Simulation summary

Formula; Space group; Theory; Volume [Å³ per atom]
IrNi3Cu2; P-3m1; DFT-PBEsol; 11.4